Calculated properties

CoAlCu (space group I4mm) by DFT (r2SCAN) -> density of states within about 0.2 eV of the Fermi level 0.435 states/eV per atom, mean Fermi velocity 4.307 10⁵ m/s, shear modulus (Hill average) 86.73 GPa, Young's modulus (Hill average) 223.7 GPa, Poisson's ratio (Hill average) 0.289, longitudinal speed of sound in a polycrystal 6.395 km/s
Nb3Pd (space group Pm-3n), on the lattice of V3Pd by optPBE-vdW -> density of states within about 0.2 eV of the Fermi level 0.957 states/eV per atom
LaBa (space group P-3m1), lattice fixed to that of BaSr by hybrid DFT (HSE06) -> density of states within about 0.2 eV of the Fermi level 1.583 states/eV per atom
InZn2 (space group Cmcm) by hybrid DFT (HSE06) -> density of states within about 0.2 eV of the Fermi level 0.284 states/eV per atom
BaV2P2 (space group I4/mmm) by AM05 -> density of states within about 0.2 eV of the Fermi level 0.654 states/eV per atom
CuNiRuTa (space group I-4m2) by r²SCAN-L -> density of states within about 0.2 eV of the Fermi level 0.572 states/eV per atom, mean Fermi velocity 4.088 10⁵ m/s
AlNiCuMg (space group F-43m), lattice fixed to that of MgPtNiAl by DFT (LDA) -> density of states within about 0.2 eV of the Fermi level 0.358 states/eV per atom, mean Fermi velocity 8.705 10⁵ m/s, largest spin moment on one atom 0.000 μB
Sr2CuO4 (space group I4/mmm) by SCAN+rVV10 -> density of states within about 0.2 eV of the Fermi level 0.364 states/eV per atom
PtCo2Ti (space group P4/mmm) by mBEEF (remark: doubtful) -> density of states within about 0.2 eV of the Fermi level 0.373 states/eV per atom, mean Fermi velocity 3.878 10⁵ m/s, spin polarisation near the Fermi level -85.82 %, largest spin moment on one atom 1.433 μB
Zn3La (space group Pmmn) by DFT (PBEsol) -> density of states within about 0.2 eV of the Fermi level 0.701 states/eV per atom, shear modulus (Hill average) 26.89 GPa, Young's modulus (Hill average) 71.42 GPa, Poisson's ratio (Hill average) 0.328, longitudinal speed of sound in a polycrystal 3.890 km/s, transverse speed of sound in a polycrystal 1.968 km/s
ZnRhF6 (space group R-3), +2.4% biaxial strain in the (0001) plane by OFR2 -> density of states within about 0.2 eV of the Fermi level 0.720 states/eV per atom, spin polarisation near the Fermi level -93.11 %, largest spin moment on one atom 0.664 μB
AuPtRhHf (space group Pmmm) by hybrid DFT (HSE06) -> density of states within about 0.2 eV of the Fermi level 0.069 states/eV per atom, shear modulus (Hill average) 108.4 GPa, Young's modulus (Hill average) 279.9 GPa, Poisson's ratio (Hill average) 0.291, longitudinal speed of sound in a polycrystal 4.604 km/s, transverse speed of sound in a polycrystal 2.501 km/s
ZnNiPtHf (space group F-43m), -1% isotropic strain within the (111) plane by HSE12+SOC -> density of states within about 0.2 eV of the Fermi level 0.411 states/eV per atom, mean Fermi velocity 6.605 10⁵ m/s, energy relative to the unstrained cell 2.613 meV/atom, mean in-plane stress, positive in tension -2.630 GPa
TaVN (space group P-3m1), on the lattice of TaNbN by OFR2 -> density of states within about 0.2 eV of the Fermi level 0.613 states/eV per atom
Ni2Te (space group Cmcm), +0.5% isotropic strain within the (010) plane by HSE12 -> density of states within about 0.2 eV of the Fermi level 0.391 states/eV per atom
Pt2SSe3 (space group Cm), under an applied pressure of 6 GPa by rSCAN -> density of states within about 0.2 eV of the Fermi level 0.181 states/eV per atom